Crystal; Symmetry; Theory; Result
TiV2TaC4; R3m; PET-OMat-S (machine-learned potential); "Hill shear modulus 184.8 GPa; Hill-averaged Young's modulus 453.0 GPa; C11 515.4 GPa; C12 146.2 GPa; C13 166.7 GPa; C33 485.4 GPa"
Sc6InN7; R-3; PET-OMat-S (machine-learned potential); "Hill shear modulus 134.7 GPa; Hill-averaged Young's modulus 326.1 GPa; C11 375.8 GPa; C12 98.85 GPa; C13 87.60 GPa; C33 387.8 GPa"
In2Ga2Te5Se; Cm; PET-OMat-S+D3(BJ) (machine-learned potential); "Hill shear modulus 8.63 GPa; Hill-averaged Young's modulus 23.45 GPa; Γ-point frequency of the computational cell's topmost phonon branch 225.2 cm⁻¹; ΔH_mix relative to InGaSe3 (Cmc21) and InGaTe3 (Cmc21) 14.19 meV atom⁻¹; ν_VRH 0.358"
In5P2AsSb2; I-4m2; GAM; "Hill shear modulus 24.77 GPa; Hill-averaged Young's modulus 61.67 GPa; C11 77.18 GPa; C12 15.65 GPa; C13 28.58 GPa; C33 62.67 GPa"